DFT results

- TiTaAl4 (I-4m2), neutral N interstitial, 24-atom cell, from the pure elements: GGA-PBEsol E_form -0.97 eV
- Sn3Ge4 (Cm), neutral Sn vacancy (V(Sn)) (site 1 of 6), supercell of 42 atoms, under germanium-rich conditions: GGA-PBEsol (remark: doubtful: it relaxed to a cell whose proportions differ from the given one's by over 8%) E_form 0.60 eV
- Hf3Zr3CN5 (P3m1), neutral N vacancy (V(N)) (site 5 of 5), vs. pure elements, 36 atoms/cell: MACE-MPA-0 (machine-learned potential) E_form 3.42 eV
- SnSi2Ge3 (P2_1), neutral Ge vacancy (V(Ge)) (next to 3 Si and 1 Sn), vs. pure elements, 24 atoms/cell: GGA-PBEsol E_form 1.78 eV
- Zn7S6Se (R3m), neutral S vacancy (V(S)) (site 3 of 6), vs. pure elements, 42 atoms/cell: HSE (remark: doubtful: it includes the strain energy of another functional's geometry) E_form 3.81 eV
- ZrHgS2 (R-3m), neutral Hg vacancy (V(Hg)), vs. pure elements, 28 atoms/cell: PET-OMat-S (machine-learned potential) (remark: doubtful: it relaxed to a cell whose proportions differ from the given one's by over 8%) E_form 0.07 eV
- Nb6WC2N5 (P1), neutral N vacancy (V(N)) (site 5 of 5), vs. pure elements, 28 atoms/cell: HSE (remark: doubtful: it includes the strain energy of another functional's geometry) E_form 4.01 eV
- LiRuF6 (P312), neutral F vacancy, 24-atom cell, from the pure elements: SevenNet-l3i5 (machine-learned potential) E_form 3.01 eV
- ZrPtSe2Te2 (P3m1), neutral Te vacancy (site 4 of 4), 36-atom cell, from the pure elements: r²SCAN (remark: doubtful: it includes the strain energy of another functional's geometry) E_form 1.48 eV
- LaScNi4 (F-43m), neutral Ni vacancy (V(Ni)), vs. pure elements, 24 atoms/cell: PET-OMat-S (machine-learned potential) E_form 1.58 eV
- MgSc2Zn (P4mm), neutral Mg vacancy, 32-atom cell, from the pure elements: GGA-PBEsol E_form 1.74 eV
- CdHg3Te4 (P-4m2), neutral Te vacancy (V(Te)) (next to 4 Hg), vs. pure elements, 32 atoms/cell: r²SCAN E_form 1.81 eV